According to r2SCAN, the (11-20) surface of NiAg2Al5 [R3m] (5.7 Å film) (remark: doubtful: it includes the strain energy of another functional's geometry) has a specific surface energy of 1.04 J/m2.
At the SevenNet-0 (machine-learned potential) level, the (110) facet of magnesium metasilicate post-perovskite [Cmcm, No. 63] (5.2 Å slab) shows a specific surface energy of 0.73 J/m2.
At the PBEsol level, the (10-10) facet of hexagonal SrKSb [P6_3/mmc, No. 194] (15.0 Å slab) shows a specific surface energy of 0.88 J/m2.
At the r2SCAN level, the (001) facet of monoclinic Pd8Pt2Rh [C2/m, No. 12] (17.7 Å slab) shows a specific surface energy of 2.00 J/m2.
According to r²SCAN+D3(BJ), the (10-10) facet of trigonal ZnMo2 [P-3m1, No. 164] (11.5 Å slab) has a specific surface energy of 3.63 J/m2.
According to HSE06, the (110) facet of tetragonal Ni2Co3Si5 [P4/mmm, No. 123] (7.9 Å slab) (remark: doubtful: it includes the strain energy of another functional's geometry) has a specific surface energy of 0.78 J/m2.
At the PBEsol level, the (100) facet of orthorhombic Ga3N2P [Imm2, No. 44] (5.1 Å slab) shows a specific surface energy of 1.23 J/m2.
According to PBEsol, the (100) facet of orthorhombic Sr3NaSb2H [Immm, No. 71] (11.8 Å slab) has a specific surface energy of 0.89 J/m2.
According to HSE06, the (010) surface of α-HGaO2 [Pnma] (4.5 Å film) has a specific surface energy of 1.07 J/m2.
At the PBEsol level, the (11-20) surface of NaCu4S4 [P-3m1] (7.5 Å film) shows a specific surface energy of 0.50 J/m2.
At the HSE06 level, the (100) facet of orthorhombic ordered GaP0.5As0.5 [Pca2_1, No. 29] (10.2 Å slab) shows a specific surface energy of 0.57 J/m2.
At the PBEsol level, the (010) facet of monoclinic Ni6CoFe3 [P2_1/m, No. 11] (6.0 Å slab) shows a specific surface energy of 2.40 J/m2.
According to PET-OMAD-S (machine-learned potential), the (010) facet of monoclinic BiCdS2Cl [C2/m, No. 12] (7.9 Å slab) has a specific surface energy of 0.32 J/m2.
According to r²SCAN+rVV10, the (110) surface of Pd2NiAu [P4/mmm] (7.9 Å film) (remark: doubtful: it includes the strain energy of another functional's geometry) has a specific surface energy of 1.91 J/m2.
According to SevenNet-0+D3(BJ) (machine-learned potential), the (110) surface of CuBO2 [I-42d] (12.2 Å film) has a specific surface energy of 0.79 J/m2.
At the r2SCAN level, the (110) facet of orthorhombic ordered In0.5Ga0.5As0.5Sb0.5 [P222_1, No. 17] (4.3 Å slab) shows a specific surface energy of 0.40 J/m2.
At the r²SCAN+SOC level, the (11-20) facet of rhombohedral InHf6N [R-3, No. 148] (12.6 Å slab) (remark: doubtful: it includes the strain energy of another functional's geometry) shows a specific surface energy of 2.11 J/m2.
According to PET-OMat-S (machine-learned potential), the (10-10) facet of trigonal AlIn2N3 [P-3m1, No. 164] (13.6 Å slab) has a specific surface energy of 1.56 J/m2.
According to SOGGA, the (100) facet of tetragonal AuNa3O2 [P4_2/mnm, No. 136] (9.7 Å slab) (remark: doubtful: it includes the strain energy of another functional's geometry) has a specific surface energy of 0.53 J/m2.
According to optB88-vdW, the (100) surface of SnHg3S4 [I-42m] (15.0 Å film) (remark: doubtful: it includes the strain energy of another functional's geometry) has a specific surface energy of 0.67 J/m2.
According to r2SCAN, the (11-20) surface of Mn3Fe4 [R3m] (4.9 Å film) (remark: not the ground state) has a specific surface energy of 1.90 J/m2.
According to PET-OMAD-S (machine-learned potential), the (100) facet of tetragonal lanthanum vanadate [P4/nbm, No. 125] (8.6 Å slab) has a specific surface energy of 0.22 J/m2.
At the HSE12s+SOC level, the (001) facet of tetragonal ZrMgSb [I4/mmm, No. 139] (22.1 Å slab) (remark: doubtful: it includes the strain energy of another functional's geometry) shows a specific surface energy of 0.54 J/m2.
At the SOGGA level, the (10-10) facet of trigonal Ag2Pt3 [P-3m1, No. 164] (9.5 Å slab) (remark: doubtful: it includes the strain energy of another functional's geometry) shows a specific surface energy of 2.05 J/m2.